fluorine incorporated in place of oxygen in the amorphous Ga$_2$O$_3$ network, at an O site with original Ga–O bond lengths of 1.90, 1.90 and 1.98 Å, E$_F$ at the CBM, referenced to ½F$_2$ and ½O$_2$ by HISS (remark: a learned potential made the glass; not checked against measurements; one site in one model) => formation energy in charge state +1 0.84 eV, formation energy in charge state -1 0.17 eV
CHCO adsorbate on Rh(211) by rev-vdW-DF2 (remark: this method missed its lab check) => formation energy (gas-phase references: CH$_4$, H$_2$O, H$_2$) 1.91 eV